formula & symmetry & system & experimental value & method & result \\
\hline
BaNi2F6 & Fm-3m & - & - & r2SCAN & V/N 14.1 Å³/atom \\
WCoSi & Pnma & - & - & r2SCAN+rVV10 & mass density 12.22 g/cm^3; energy relative to the most stable decomposition products 61 meV per atom; cohesion energy 6.38 eV/atom; DOS at the Fermi level 0.47 per eV per atom \\
Cr11WO18 & P3 & - & - & r2SCAN+U & ΔEf -2.30 eV/atom \\
orthorhombic CsPbBr3 & No. 62 & gap: HSE06, wavelength: 589, thickness: 500 & - & r2SCAN+rVV10 with independent particles and HSE06's gap, at long wavelengths & index of refraction n(λ → ∞) at the independent-particle level 1.98; long-wavelength birefringence in the independent-particle approximation 0.072 \\
Cs5Sr2F9 & No. 12 & - & - & r2SCAN & V/N 24.4 Å³/atom \\
Cr2MoO6 & P42/mnm & - & - & PBE & ΔEf -1.95 eV/atom \\
WMnSb & F-43m & - & - & r2SCAN & ΔEf 0.26 eV/atom \\
V2O5 & Pnma & - & - & r2SCAN+rVV10 & rigidity modulus 36 GPa; elastic modulus (E) 88 GPa \\
rhombohedral K2Sn2O3 & - & - & - & r2SCAN & magnetization M 0.00 μ_B/atom \\
R-Nb2O5 & - & - & Nb2O5 (amorphous): band gap = 3.4 eV & HSE06 & calculated bandgap energy 3.69 eV \\
Co3OF4 & No. 44 & - & - & r2SCAN+U & magnetization M 0.00 μ_B/atom \\
CsMn2FeSe4 & P2 & - & - & HSE06 & calculated bandgap energy 1.86 eV \\
Hf5Au3B & No. 193 & - & - & r2SCAN+rVV10 & ΔEf -0.58 eV/atom \\
NaV2F6 & No. 12 & - & - & r2SCAN+rVV10 & ΔEf -3.19 eV/atom \\
CsCl-type FeSi & - & - & - & r2SCAN+rVV10 & V/N 10.1 Å³/atom \\
Te2O3F2 & No. 2 & - & - & r2SCAN+D4 & mass density 5.61 g/cm^3; energy relative to the most stable decomposition products -18 meV per atom \\